Simulation summary

r2SCAN predicts that IrMn₂Al₃ (space group P4/mmm) (remark: doubtful: it relaxed to a cell whose proportions differ from the given one's by over 8%) has a density of states within about 0.2 eV of the Fermi energy of 0.425 states/eV per atom, a spin polarisation near the Fermi level of -18.83 % and a maximum local spin moment of 2.872 Bohr magnetons.
PBEsol predicts that SrCaTi₂O₆ (space group I4̄2m) (remark: doubtful: two programs disagree under PBEsol) has a formation energy per atom of -3.27 eV per atom.